r2SCAN predicts that a neutral selenium-site vacancy (site 8 of 9) in triclinic Hf4TaSSe9 [P1] (periodic cell with 30 atoms) has an electronic density of states near the Fermi level (within about 0.4 eV) of 0.157 states/eV per atom.
HSE06 predicts that In substituting for Pd (10-fold site) in HfPdGa [P-62c] (1 in 12) has an electronic density of states near the Fermi level (within about 0.4 eV) of 0.254 states/eV per atom.
rVV10 predicts that bismuth substituting for tellurium in monoclinic VTeSe4 [C2/m] (1-in-6 replacement) has an electronic density of states near the Fermi level (within about 0.4 eV) of 0.537 states/eV per atom, a spin polarisation of the electronic states near the Fermi level of 61.79 %, a total spin magnetic moment of the cell of 5.759 μB and a maximum site-projected spin moment of 1.274 μB.
PBEsol predicts that silver substituting for iron in orthorhombic FeB [Cmcm] (1-in-12 replacement) has an electronic density of states near the Fermi level (within about 0.4 eV) of 0.750 states/eV per atom, a spin polarisation of the electronic states near the Fermi level of -47.85 %, a total spin magnetic moment of the cell of 10.29 μB and a maximum site-projected spin moment of 1.110 μB.
LDA predicts that HfZr3NbS10 [P3m1] has an electronic density of states near the Fermi level (within about 0.4 eV) of 0.227 states/eV per atom.
HSE06 predicts that a neutral hafnium antisite on the indium site (next to 4 Hf, 2 In and 6 Ti) in monoclinic Hf2Ti4In3 [C2/m] (periodic cell with 27 atoms) has an electronic density of states near the Fermi level (within about 0.4 eV) of 0.611 states/eV per atom.
r2SCAN+SOC predicts that a neutral aluminum antisite on the tungsten site in hexagonal Nb2WAlC2 [P6_3mc] (periodic cell with 48 atoms) has an electronic density of states near the Fermi level (within about 0.4 eV) of 0.345 states/eV per atom.
PBEsol predicts that cadmium substituting for platinum in Cu3Au-type Pt3Sn (1-in-24 replacement) has an electronic density of states near the Fermi level (within about 0.4 eV) of 0.323 states/eV per atom.
PBEsol predicts that tetragonal Ir4Cu [I4/m] has an electronic density of states near the Fermi level (within about 0.4 eV) of 0.920 states/eV per atom, a GH of 176.3 GPa, a Young's modulus (Voigt–Reuss–Hill average) of 450.6 GPa, a second-order elastic constant C11 of 528.7 GPa, a second-order elastic constant C12 of 240.7 GPa and a second-order elastic constant C13 of 245.5 GPa.
PBEsol gives a neutral nitrogen-site vacancy (site 1 of 2) in rhombohedral ZrNb4VN6 [R3] (periodic cell with 48 atoms) an electronic density of states near the Fermi level (within about 0.4 eV) of 0.365 states/eV per atom.
r2SCAN predicts that titanium substituting for vanadium (site 1 of 2) in tetragonal Ta3NbV2C6 [P4mm] (1-in-8 replacement) has an electronic density of states near the Fermi level (within about 0.4 eV) of 0.392 states/eV per atom.
rev-vdW-DF2 predicts that monoclinic Ca2AgPdZn [C2/c] has an electronic density of states near the Fermi level (within about 0.4 eV) of 0.501 states/eV per atom.
r2SCAN+SOC gives phosphorus substituting for carbon (next to 3 Si and 1 W) in monoclinic WSi5C6 [P2] (1-in-12 replacement) an electronic density of states near the Fermi level (within about 0.4 eV) of 0.300 states/eV per atom.
PBEsol predicts that Zr8Zn4InGa3 [Immm] has an electronic density of states near the Fermi level (within about 0.4 eV) of 0.704 states/eV per atom and an energy relative to the composition-weighted average of Zr2ZnIn and Zr2ZnGa in their I4/mmm forms of 2.470 meV/atom.
HSE06 gives scandium substituting for indium in rock-salt InP [Fm-3m] (1-in-16 replacement) an electronic density of states near the Fermi level (within about 0.4 eV) of 0.379 states/eV per atom.
LDA gives BaMgPt2In [I-4m2] an electronic density of states near the Fermi level (within about 0.4 eV) of 0.460 states/eV per atom.
LDA gives a neutral selenium-site vacancy (site 2 of 2) in tetragonal Y4SiSe3 [I4/mmm] (periodic cell with 32 atoms) an electronic density of states near the Fermi level (within about 0.4 eV) of 0.378 states/eV per atom.
HSE06 gives orthorhombic Pt6Ag2Zn [Fmmm] an electronic density of states near the Fermi level (within about 0.4 eV) of 0.578 states/eV per atom.
PBEsol+D3(BJ) predicts that zinc substituting for gold (next to 10 Mg) in tetragonal Mg5Au3 [I4/mcm] (x_Zn = 8.33%) has an electronic density of states near the Fermi level (within about 0.4 eV) of 0.266 states/eV per atom.
vdW-DF2 gives a neutral palladium-site vacancy in tetragonal LaPdNiSb2 [P4/nmm] (periodic cell with 30 atoms) an electronic density of states near the Fermi level (within about 0.4 eV) of 0.482 states/eV per atom.
optB88-vdW gives hexagonal Cr5Ge3C [P6_3/mcm] an electronic density of states near the Fermi level (within about 0.4 eV) of 0.962 states/eV per atom, a spin polarisation of the electronic states near the Fermi level of -1.21 % and a maximum site-projected spin moment of 0.710 μB.
HISS gives lithium substituting for aluminum (site 2 of 2) in D022 VAl3 (1-in-27 replacement) (remark: doubtful: the average over energy may be far from the value at the Fermi level itself, and can even change the other way) an electronic density of states near the Fermi level (within about 0.4 eV) of 0.287 states/eV per atom.
HSEsol gives Ir2Ni4In2C [P4/mmm] an electronic density of states near the Fermi level (within about 0.4 eV) of 0.244 states/eV per atom.
r2SCAN gives a neutral Ga-on-Y antisite in YGa5Al [P4/mmm] (28-atom cell) an electronic density of states near the Fermi level (within about 0.4 eV) of 0.365 states/eV per atom.